Calculated properties

compound  space group  method  result
Th2AsP2  P4/nmm  r²SCAN  ΔHf -1.45 eV atom⁻¹
Cs2NiAs2  Ibam  r²SCAN  magnetic moment 0.00 Bohr magnetons per atom